DFT-r2SCAN predicts that the (001) surface of Ta2AlO6 (P42/mnm) (13.4 Å film) has a surface energy σ of 1.99 J/m2.